First-principles data

| formula | space group | case | functional | strain energy per atom [meV atom⁻¹] | direction-averaged in-plane stress σip (positive for tension) [GPa] |
|---|---|---|---|---|---|
| zinc-blende GaSb | F-43m | +1.5% biaxial strain in the (110) plane | r²SCAN | 4.690 | 1.702 |
| SnGe5N8 | F-43m | +0.8% biaxial strain in the (001) plane | PET-MAD-S 1.6 (machine-learned potential) | 1.330 | 2.550 |